Formula	Symmetry	System	Method	Remark	Result
monoclinic Li2MnO3	-	at 6 gigapascals	LDA	-	longest Mn–neighbour distance in the first coordination sphere 1.874 angstrom; relative volume change -4.088 %
orthorhombic CdMnTe2	Cmmm, no. 65	(100) in-plane biaxial strain of -1%	PBE	-	longest Mn–neighbour distance in the first coordination sphere 2.968 angstrom; strain perpendicular to the (100) plane 0.786 %
monoclinic BiMn2VO7	Cm, no. 8	(001) in-plane biaxial strain of +2%	PBE	-	longest Mn–neighbour distance in the first coordination sphere 2.134 angstrom; strain perpendicular to the (001) plane -1.369 %
orthorhombic MnFeNi	Imm2, no. 44	(001) in-plane biaxial strain of +2.4%	PBEsol	doubtful	longest Mn–neighbour distance in the first coordination sphere 2.476 angstrom; strain perpendicular to the (001) plane -1.477 %
orthorhombic Na2MnCl4	Pbam, no. 55	ε_[001] = +3%, uniaxial	PBE	-	longest Mn–neighbour distance in the first coordination sphere 2.635 angstrom; avg. transverse strain ε_T -0.921 %
monoclinic MnI2 (manganese(II) iodide)	C2/m, no. 12	ε_[010] = +3.6%, uniaxial	rev-vdW-DF2	-	longest Mn–neighbour distance in the first coordination sphere 2.911 angstrom; avg. transverse strain ε_T -0.950 %